Simulation summary

r²SCAN+D3(BJ) run on Cs2PtCl2Br2 in Pmm2, no. 25 finished: direction-averaged optical dielectric constant = 2.726, long-wavelength refractive index n∞ averaged over polarisation directions = 1.651
PBEsol run on ordered Mg0.75Hg0.25Te0.25Se0.75 in R3m, no. 160 (remark: doubtful) finished: direction-averaged optical dielectric constant = 6.571, long-wavelength refractive index n∞ averaged over polarisation directions = 2.563
PBEsol run on Rb3RhF6 in P-3m1, no. 164 finished: direction-averaged optical dielectric constant = 2.057, long-wavelength refractive index n∞ averaged over polarisation directions = 1.434, linear birefringence (e-ray index minus o-ray index) = -0.017
PBEsol run on AgBC4P3N in R3m, no. 160 finished: direction-averaged optical dielectric constant = 3.572, long-wavelength refractive index n∞ averaged over polarisation directions = 1.890, linear birefringence (e-ray index minus o-ray index) = -0.235
r²SCAN+D3(BJ)-ATM run on MgAl2O4 in R3m finished: direction-averaged optical dielectric constant = 2.951, long-wavelength refractive index n∞ averaged over polarisation directions = 1.718, linear birefringence (e-ray index minus o-ray index) = -0.004 [observed: MgAl2O4 (Fd-3m): electronic permittivity = 3 (square of refractive index); MgAl2O4 (spinel, Fd-3m): refractive index = 1.719 (ceramic, at 546 nm)]
PBEsol run on ZrMoWO8 in Cm, no. 8 finished: direction-averaged optical dielectric constant = 4.088, strong-absorption edge at α = 10 × 10⁴ cm⁻¹ = 3.304 eV, optical reflectance for 589 nm light = 16.01 %, refractive index at 589 nm = 2.334, imaginary part of the refractive index at 589 nm = 0.000, refractive index at 193 nm = 2.007
r²SCAN+D4 run on La2ZnO4 in C2/m, no. 12 finished: direction-averaged optical dielectric constant = 3.928, long-wavelength refractive index n∞ averaged over polarisation directions = 1.982
PBEsol run on Cs4BiSbO5 in Cm, no. 8 finished: direction-averaged optical dielectric constant = 3.503, long-wavelength refractive index n∞ averaged over polarisation directions = 1.871
PBEsol run on ordered Sr0.5Ca0.5BiO3 in R3, no. 146 (remark: doubtful) finished: direction-averaged optical dielectric constant = 8.045, long-wavelength refractive index n∞ averaged over polarisation directions = 2.836
PBEsol run on LiCd2GaSe2S2 in Fmm2, no. 42 finished: direction-averaged optical dielectric constant = 6.106, long-wavelength refractive index n∞ averaged over polarisation directions = 2.471
PBEsol run on Mg2ZnAl3Sb3Te3 in Cm, no. 8 finished: direction-averaged optical dielectric constant = 9.289, long-wavelength refractive index n∞ averaged over polarisation directions = 3.048
PBEsol run on MnAlSi in I4mm, no. 107 (remark: doubtful) finished: direction-averaged optical dielectric constant = 21.64, long-wavelength refractive index n∞ averaged over polarisation directions = 4.652
AK13 run on Zn2SiGeP4 in I-4 finished: direction-averaged optical dielectric constant = 8.714, long-wavelength refractive index n∞ averaged over polarisation directions = 2.952
PBEsol run on Mg2NiPdO6 in R3, no. 146 (remark: doubtful) finished: direction-averaged optical dielectric constant = 8.668, long-wavelength refractive index n∞ averaged over polarisation directions = 2.944
PBEsol run on BaSeAsPO8 in Cm finished: direction-averaged optical dielectric constant = 4.018, long-wavelength refractive index n∞ averaged over polarisation directions = 2.004
GAM run on Al3BAs2P2 in Cm, no. 8 finished: direction-averaged optical dielectric constant = 9.057, long-wavelength refractive index n∞ averaged over polarisation directions = 3.010
PBEsol run on CaAsSe3 in P1, no. 1 (remark: doubtful) finished: direction-averaged optical dielectric constant = 11.34, long-wavelength refractive index n∞ averaged over polarisation directions = 3.368
PBEsol run on AlMg2SbO6 in R3 finished: direction-averaged optical dielectric constant = 3.648, long-wavelength refractive index n∞ averaged over polarisation directions = 1.910, linear birefringence (e-ray index minus o-ray index) = 0.005
N12 run on PbGeTeO6 in P312, no. 149 finished: direction-averaged optical dielectric constant = 4.126, long-wavelength refractive index n∞ averaged over polarisation directions = 2.031, linear birefringence (e-ray index minus o-ray index) = -0.014
PBEsol run on K2TeBr4 in I4/mmm finished: direction-averaged optical dielectric constant = 3.697, long-wavelength refractive index n∞ averaged over polarisation directions = 1.923
PBEsol run on lutetium disilicate in P4_32_12, no. 96 finished: direction-averaged optical dielectric constant = 3.543, long-wavelength refractive index n∞ averaged over polarisation directions = 1.882, linear birefringence (e-ray index minus o-ray index) = -0.013 [observed: Lu2Si2O7 (C2/m): refractive index = 1.74 (Ce-doped)]
PBEsol run on Sr2P2O7 in C2/m finished: direction-averaged optical dielectric constant = 2.727, long-wavelength refractive index n∞ averaged over polarisation directions = 1.651
PBEsol run on K5RbBr6 in Cm, no. 8 finished: direction-averaged optical dielectric constant = 2.613, long-wavelength refractive index n∞ averaged over polarisation directions = 1.616
PBEsol run on ordered LiSr0.5Ca0.5MgSiN3 in C2, no. 5 finished: direction-averaged optical dielectric constant = 4.883, long-wavelength refractive index n∞ averaged over polarisation directions = 2.210
GAM run on Ag2SnS2Te in Cmc2_1, no. 36 (remark: doubtful) finished: direction-averaged optical dielectric constant = 8.224, long-wavelength refractive index n∞ averaged over polarisation directions = 2.868
PBEsol run on BiAl2BO6 in C2, no. 5 finished: direction-averaged optical dielectric constant = 3.764, long-wavelength refractive index n∞ averaged over polarisation directions = 1.940
EV93 run on SrSbO3 in R3, no. 146 finished: direction-averaged optical dielectric constant = 4.314, long-wavelength refractive index n∞ averaged over polarisation directions = 2.077, linear birefringence (e-ray index minus o-ray index) = -0.224
r²SCAN+D3(BJ)-ATM run on strontium gallate in Fd-3m, no. 227 finished: direction-averaged optical dielectric constant = 3.793, long-wavelength refractive index n∞ averaged over polarisation directions = 1.948, linear birefringence (e-ray index minus o-ray index) = 0.000
PBEsol run on Cu3Sc2InO6 in C2/m finished: direction-averaged optical dielectric constant = 5.875, long-wavelength refractive index n∞ averaged over polarisation directions = 2.424
PBEsol run on ordered Sn0.25Ge0.75Se2 in C2, no. 5 (remark: doubtful) finished: direction-averaged optical dielectric constant = 8.163, long-wavelength refractive index n∞ averaged over polarisation directions = 2.857
PBEsol run on Ag2CdSiS4 in Pmn2_1, no. 31 (remark: doubtful) finished: direction-averaged optical dielectric constant = 6.822, long-wavelength refractive index n∞ averaged over polarisation directions = 2.612
PBEsol run on ThPbBr6 in P-31c finished: direction-averaged optical dielectric constant = 4.431, long-wavelength refractive index n∞ averaged over polarisation directions = 2.105, linear birefringence (e-ray index minus o-ray index) = 0.046